DFT results

According to BEEF-vdW, the point defect Li_Si (site 2 of 3) in beta′-Mg9Si5 (1 of 10 replaced) has a substitutional energy of 0.86 eV.
At the PBEsol level, SrPdRuGe2 (I-4m2) shows a calculated electronic band gap of 0.00 eV.
At the HSE06 level, Pb substituting for Mg in Mg2C3 (C2/m) (4.17% Pb) shows a calculated width of the largest electronic gap close to E_F of 2.157 eV and a calculated highest occupied to lowest unoccupied eigenvalue gap of 2.157 eV.
At the PBEsol level, Nb4N5 (I4/m) shows an electronic density of states near the Fermi level (within about 0.2 eV) of 0.208 states/eV per atom.